Simulation summary

formula	symmetry	functional	result
orthorhombic Mg$_6$Au$_5$In	Immm, no. 71	r2SCAN	average Bader charge of Mg 1.61 e; average Bader charge of Au -1.80 e; average Bader charge of In -0.65 e
C17H12ClNO	P-1	r²SCAN+rVV10	average Bader charge of C 0.09 e; average Bader charge of H 0.11 e; average Bader charge of O -1.27 e; average Bader charge of N -1.35 e; average Bader charge of Cl -0.26 e
orthorhombic TiVO$_4$	Cmmm, no. 65	r²SCAN+U	average Bader charge of Ti 2.42 e; average Bader charge of V 2.26 e; average Bader charge of O -1.17 e
hexagonal Cu$_6$AgGa	P$\bar{6}$m2, no. 187	r2SCAN	average Bader charge of Cu 0.00 e; average Bader charge of Ag -0.18 e; average Bader charge of Ga 0.21 e
CoNiAs4	P2/m	r2SCAN	average Bader charge of Co 0.13 e; average Bader charge of Ni 0.09 e; average Bader charge of As -0.06 e
Ni12GeSb3	P4/mmm	r2SCAN	average Bader charge of Ni -0.10 e; average Bader charge of Ge 0.18 e; average Bader charge of Sb 0.33 e
monoclinic La$_2$C$_2$S	C2/c, no. 15	r2SCAN	average Bader charge of La 1.75 e; average Bader charge of C -1.03 e; average Bader charge of S -1.44 e
monoclinic Pt$_5$Cu$_7$	P2, no. 3	r2SCAN	average Bader charge of Pt -0.43 e; average Bader charge of Cu 0.31 e